- Sc₄SnN₃ (P6₃/mmc), (0001) slab: r2SCAN (remark: on the Sc side of (0001), nearest to Sc) barrier to splitting gaseous H2 in r2SCAN 0.15 eV, transition-state energy for splitting H2 in r2SCAN 0.15 eV